DFT results

At the HSE06+D3(BJ)//r2SCAN+rVV10 level, the Nb adatom on single-layer 1T-HfS$_{2}$ (unreacted with the surface) (remark: the same calculation in r2SCAN+rVV10 missed its lab check) shows a binding energy against the free atom (positive if bound) of 4.68 eV.

At the r2SCAN+rVV10 level, the band of the C-H stretch of CH3 bonded to two Rh (the lower in wavenumber of 2 such; one mode per cell) at the reacting site before the step Me* + H* → CH4 (earlier: CH4 dissociates at a bond to H) on clean Rh(111) (1.0 nm² cell) (remark: such values missed their lab check in r2SCAN+rVV10) shows a harmonic wavenumber of 2423 cm-1, an anharmonic wavenumber (Morse estimate) of 2288 cm-1 and a harmonic wavenumber with D in place of H of 1766 cm-1.

According to r2SCAN+rVV10 with HSE06 band edges, an interstitial Pd atom (Pd$_{i}$) in zinc-blende CdTe (in the growth that favours it most, with chemical potentials relative to the elements of -0.35 eV for Pd) (remark: a lower state may be missing; not checked against measurements) has a formation energy with Fermi level at valence band top (charge +1) of 0.77 eV, a formation energy with Fermi level at valence band top (charge 0) of 1.10 eV and a formation energy with Fermi level in mid gap of 1.10 eV.

According to r2SCAN molecular dynamics, one impact of a neutral 25 eV Ar atom on SiO$_{2}$ α-quartz (0001) surface with 9.7 geminal SiOH per square nanometre after addition of 5.6 HCl per square nanometre (incident along the normal, aimed at a point 0.1 Å from the highest Si atom, on a line that passes 1.22 Å from Cl 0.6 Å above the top and 0.10 Å from Si 1.1 Å below the top, slab at 0 K, depths below the host's highest atom, negative above it) (remark: the total energy wasn't well conserved; one trajectory, not a mean) has a gain in potential energy (at 35.9 fs) of 5.30 eV, a gain in potential energy (at 47.9 fs) of 7.51 eV, a gain in potential energy (at 94.4 fs) of 15.15 eV, a gain in potential energy (at 170.9 fs) of 11.50 eV, a gain in potential energy (at 212 fs) of 10.96 eV and a gain in potential energy (at 289.3 fs) of 8.77 eV.